1. Ir6Hf2C (space group Fm-3m, No. 225): AM05 density of states within about 0.2 eV of the Fermi level 0.418 states/eV per atom
2. body-centered cubic Pb: r²SCAN density of states within about 0.2 eV of the Fermi level 0.569 states/eV per atom, mean Fermi velocity 13.64 10⁵ m/s, energy relative to the fcc structure 34.74 meV/atom
3. Ag2CdPt (space group P4mm, No. 99): r2SCAN+SOC density of states within about 0.2 eV of the Fermi level 0.278 states/eV per atom, mean Fermi velocity 10.19 10⁵ m/s
4. CuW2Ta2 (space group I4/mmm, No. 139): DFT-LDA density of states within about 0.2 eV of the Fermi level 0.631 states/eV per atom
5. AuCaSi (space group P-6m2, No. 187): rSCAN density of states within about 0.2 eV of the Fermi level 0.393 states/eV per atom, mean Fermi velocity 7.025 10⁵ m/s
6. RhAuMnHf (space group F-43m, No. 216), using the HfMnRuRh cell parameters: DFT-LDA density of states within about 0.2 eV of the Fermi level 0.839 states/eV per atom, mean Fermi velocity 4.396 10⁵ m/s, spin polarisation near the Fermi level -24.87 %, largest spin moment on one atom 3.320 μB
7. Mo4HfSc (space group F-43m, No. 216), external pressure of 5 GPa: TM density of states within about 0.2 eV of the Fermi level 0.726 states/eV per atom
8. GaW4GeC2 (space group P-6m2, No. 187): DFT-LDA density of states within about 0.2 eV of the Fermi level 0.463 states/eV per atom
9. PtSnTaS6 (space group Cm, No. 8): HISS density of states within about 0.2 eV of the Fermi level 0.286 states/eV per atom
10. Sn2Al3AgCa3 (space group P-62m, No. 189): r²SCAN density of states within about 0.2 eV of the Fermi level 0.219 states/eV per atom
11. RhMn (space group Pm-3m, No. 221), +0.8% biaxial strain parallel to (110): HSE density of states within about 0.2 eV of the Fermi level 0.447 states/eV per atom, spin polarisation near the Fermi level 1.73 %, largest spin moment on one atom 4.317 μB, energy relative to the unstrained cell 1.636 meV/atom, mean in-plane stress, positive in tension 2.200 GPa; vs observed: unstrained RhMn (tetragonal CuAu (L1_0) type, P4/mmm): ordered moment 2.3 μB (for Mn, 77 K, neutron diffraction)
12. CuPd2Sc (space group P4/mmm, No. 123): GGA-PBEsol density of states within about 0.2 eV of the Fermi level 0.362 states/eV per atom, mean Fermi velocity 2.581 10⁵ m/s, shear modulus (Hill average) 64.33 GPa, Young's modulus (Hill average) 169.9 GPa, elastic constant C11 223.8 GPa, elastic constant C12 125.9 GPa
13. Zn3Pt2Mg (space group P6/mmm, No. 191): r²SCAN density of states within about 0.2 eV of the Fermi level 0.300 states/eV per atom
14. Ti6Si2As (space group P-62m): AM05 density of states within about 0.2 eV of the Fermi level 0.423 states/eV per atom
15. PdPt2Ge (space group Fmmm, No. 69): optB88-vdW (remark: doubtful: the average over energy may be far from the value at the Fermi level itself, and can even change the other way) density of states within about 0.2 eV of the Fermi level 0.207 states/eV per atom
16. ZnIn5 (space group Cmmm, No. 65): DFT-LDA density of states within about 0.2 eV of the Fermi level 0.453 states/eV per atom
17. CuSr2O4 (space group I4/mmm, No. 139), external pressure of 4 GPa: GGA-PBEsol density of states within about 0.2 eV of the Fermi level 0.523 states/eV per atom
18. NbTa2Si2 (space group P4/mbm, No. 127): GGA-PBEsol density of states within about 0.2 eV of the Fermi level 0.610 states/eV per atom, shear modulus (Hill average) 123.8 GPa, Young's modulus (Hill average) 311.9 GPa, elastic constant C11 381.0 GPa, elastic constant C12 133.9 GPa, elastic constant C13 153.5 GPa
19. ZrTe (space group P-6m2, No. 187): r²SCAN density of states within about 0.2 eV of the Fermi level 0.142 states/eV per atom
20. Li2Ga (space group Cmcm), -2% uniaxial strain along [010]: DFT-LDA density of states within about 0.2 eV of the Fermi level 0.227 states/eV per atom, energy relative to the unstrained cell 1.079 meV/atom, uniaxial stress, positive in tension -1.194 GPa
21. AlNiCrTi (space group F-43m, No. 216), -2.4% [001] uniaxial strain: AM05 density of states within about 0.2 eV of the Fermi level 1.444 states/eV per atom, mean Fermi velocity 1.243 10⁵ m/s, spin polarisation near the Fermi level -75.74 %, largest spin moment on one atom 1.022 μB, energy relative to the unstrained cell 2.779 meV/atom, uniaxial stress, positive in tension -3.127 GPa
22. Pd2GeSi (space group Pmc21): OFR2 density of states within about 0.2 eV of the Fermi level 0.238 states/eV per atom
23. Hf2TiB6 (space group P6/mmm, No. 191): mBEEF density of states within about 0.2 eV of the Fermi level 0.096 states/eV per atom
24. ZnCuGe (space group F-43m, No. 216), using the AuZnGe cell parameters: DFT-LDA density of states within about 0.2 eV of the Fermi level 0.366 states/eV per atom, mean Fermi velocity 10.13 10⁵ m/s